Simulation summary

Ge4InBi3Te10 (Pm); PET-MAD-S 1.6 (machine-learned potential); average volume per atom 33 Å³ per atom
BeCd3Zn2S6 (P3m1); DFT-LDA; hole conductivity effective mass (directional harmonic mean) 0.402 m0
MgSn3Zn2O6 (P3m1); vdW-DF-cx; CBM effective mass 0.57 m0
Co2PdNi2 (R-3m), +1% biaxial strain in the (0001) plane; GGA-PBE; magnetization M 1.0 μ_B/atom